First-principles data

| Formula | Symmetry | System | Theory | Remark | Result |
|---|---|---|---|---|---|
| A15 Nb₃Sb | - | biaxial ε∥ = -0.8%, (001) plane | GGA-PBEsol | - | strain energy 3.007 meV/atom; average in-plane normal stress (+ tensile, − compressive) -3.021 GPa |
| romarchite (SnO) | - | +3.6% (001) biaxial strain, out-of-plane dimension fixed | PBE+D3(BJ) | - | strain energy 21.75 meV/atom; average in-plane normal stress (+ tensile, − compressive) 5.410 GPa |
| Pb₄Se₃Te | C2/m | biaxial ε∥ = +1.5%, (100) plane | PET-MAD-S 1.6 (machine-learned potential) | - | strain energy 2.227 meV/atom; average in-plane normal stress (+ tensile, − compressive) 0.750 GPa |
| CsPbCl2Br | P4/mmm | +1.2% biaxial strain in the (100) plane | GGA-PBE | - | strain energy 1.713 meV/atom; average in-plane normal stress (+ tensile, − compressive) 0.570 GPa |
| CdZnSSe | Pmm2 | +1.6% biaxial strain in the (001) plane | Stillinger-Weber (force field) | - | strain energy 4.079 meV/atom; average in-plane normal stress (+ tensile, − compressive) 1.702 GPa |
| WMoS₂Se₂ | - | atomically thin sheet, ε = +3.2% along the shortest lattice translation, zero transverse strain | GGA-PBE | - | strain energy 10.86 meV/atom; uniaxial stress (tension positive) 3.569 N/m |
| Ga₂AlN₃ | R3 | biaxial ε∥ = +1.2%, (0001) plane | GGA-PBE | - | strain energy 4.160 meV/atom; average in-plane normal stress (+ tensile, − compressive) 4.775 GPa |
| rock-salt AgCl | Fm-3m | biaxial ε∥ = -3%, (110) plane | GGA-PBE | - | strain energy 4.515 meV/atom; average in-plane normal stress (+ tensile, − compressive) -0.981 GPa |
| RbTl₂Bi | Fm-3m | biaxial ε∥ = +1.6%, (001) plane | CHGNet 0.3.0 (machine-learned potential) | - | strain energy 0.175 meV/atom; average in-plane normal stress (+ tensile, − compressive) 0.070 GPa |
| SnGeSe₄ | - | atomically thin sheet, under an in-plane biaxial strain of +1.2% | GGA-PBEsol | - | strain energy 2.899 meV/atom; avg. in-plane σ2D (tension > 0) 1.031 N/m |
| Pt₂Hg₂O₇ | Fd-3m | under uniaxial strain of +2% in the [001] direction, other dimensions fixed | PET-OMAD-S (machine-learned potential) | - | strain energy 3.970 meV/atom; applied uniaxial stress (σ > 0 for tension) 5.227 GPa |
| FeBC | P6₃mc | biaxial ε∥ = -0.5%, (11-20) plane | PET-OMat-S (machine-learned potential) | - | strain energy 0.449 meV/atom; average in-plane normal stress (+ tensile, − compressive) -1.848 GPa |
| ZnSiO₃ | Ibam | uniaxial strain ∥ [010]: +1% | SevenNet-0 (machine-learned potential) | doubtful | strain energy 0.162 meV/atom; applied uniaxial stress (σ > 0 for tension) 0.345 GPa |
| corundum-type Ga₂O₃ | - | under +3% shear between [0001] and [1-100] | GFN1-xTB (tight binding) | - | strain energy 0.221 meV/atom; shear stress 0.225 GPa |
| Ti₂TaMo₃ | Cmmm | +2% (001) biaxial strain, out-of-plane dimension fixed | EAM (force field) | - | strain energy 17.33 meV/atom; average in-plane normal stress (+ tensile, − compressive) 7.965 GPa |
| WMo₂Pt₆ | C2/m | uniaxial strain ∥ [001]: -1.6% | PET-OMat-S (machine-learned potential) | - | strain energy 5.055 meV/atom; applied uniaxial stress (σ > 0 for tension) -6.629 GPa |
| Zr2TiGeO8 | Cm | +2% biaxial strain in the (100) plane | LDA | - | strain energy 6.953 meV/atom; average in-plane normal stress (+ tensile, − compressive) 4.221 GPa |
| tetragonal PbTiO₃ | - | -3.6% (110) biaxial strain, out-of-plane dimension fixed | vdW-DF-cx | doubtful: it includes the strain energy of another functional's geometry | strain energy -4.673 meV/atom |
| CsCl-type TiRu | - | biaxial ε∥ = +1.6%, (110) plane | SevenNet-l3i5 (machine-learned potential) | - | strain energy 6.444 meV/atom; average in-plane normal stress (+ tensile, − compressive) 4.332 GPa |
| YSc₄InN₆ | Amm2 | biaxial ε∥ = +2.4%, (001) plane | GGA-PBEsol | - | strain energy 9.109 meV/atom; average in-plane normal stress (+ tensile, − compressive) 4.389 GPa |
| Si₂C₃ | I-4m2 | uniaxial strain ∥ [001]: -1.2% | GGA-PBEsol | - | strain energy 1.839 meV/atom; applied uniaxial stress (σ > 0 for tension) -4.989 GPa |
| Si₅C₃Ge₂ | I-4m2 | biaxial ε∥ = +0.8%, (001) plane | GGA-PBEsol | doubtful | strain energy 0.995 meV/atom |
| Pb₂SnTiO₆ | I4/m | +2% (100) biaxial strain, out-of-plane dimension fixed | PET-MAD-S 1.6 (machine-learned potential) | - | strain energy 12.16 meV/atom; average in-plane normal stress (+ tensile, − compressive) 7.190 GPa |
| Ti5Si3C | P63/mcm | +1.5% biaxial strain in the (0001) plane, other dimensions held | CHGNet 0.3.0 (machine-learned potential) | - | strain energy 7.396 meV/atom; average in-plane normal stress (+ tensile, − compressive) 5.076 GPa |